compound & symmetry & method & remark & formation energy per atom [eV per atom] \\
\hline
Ni₄CuAgAl₆ & No. 12 & MACE-MPA-0 (machine-learned potential) & - & -0.43 \\
Pb₂SnNbO₆ & No. 160 & r²SCAN+rVV10 & - & -1.90 \\
InGa₃P₃Sb & No. 160 & DFT-LDA & doubtful: it includes the strain energy of another functional's geometry & -0.20 \\
BaInGa3 & I-4m2 & r²SCAN+rVV10 & - & -0.51 \\
Ta₂NbTiS₈ & No. 25 & TM & doubtful: it includes the strain energy of another functional's geometry & -1.18 \\
V₄Rh₄Ga₂BiSb & No. 82 & DFT-LDA & doubtful: it includes the strain energy of another functional's geometry & -0.24 \\
MoNi₃ & No. 223 & r2SCAN meta-GGA & - & 0.00 \\
Pt₃S & No. 63 & BEEF-vdW & - & 0.03 \\
Sc₂InAlN₄ & No. 99 & DFT-LDA & doubtful: it includes the strain energy of another functional's geometry & -1.47 \\
TaMoCSe2 & P3m1 & rVV10 & - & -0.49 \\
CdPbO₃ & No. 148 & DFT-LDA & - & -1.22 \\
LaCoAl₆ & No. 123 & DFT (PBEsol) & - & -0.37 \\
K₃Ag₃Sb₂ & No. 166 & MS2 & - & -0.32 \\
BaMg₂Ge₂ & No. 139 & HSE06 hybrid DFT & - & -0.53 \\
Hf₂TaZr₃N₆ & No. 155 & WC & doubtful: it includes the strain energy of another functional's geometry & -2.03 \\
TiV₄AlC₂ & No. 187 & HSE06 hybrid DFT & - & -0.52 \\